First-principles data

Q: What does r²SCAN+rVV10//rev-vdW-DF2 give for the reaction SiHI3* → SiHI2* + I* on Ni-terminated δ-Ni2Si(100) (axes b < a < c) precovered with 2.9 PF3 per nm² (cell cross-section 1.05 nm^2) (remark: the same calculation in rev-vdW-DF2 missed its lab check on clean surfaces' barriers; the layer rearranges into a higher form than its reference, and a lower one may exist; an adsorbate has partly split; an adsorbed state may be short-lived)?
A: The activation energy from the adsorbed reactant is 0.32 eV.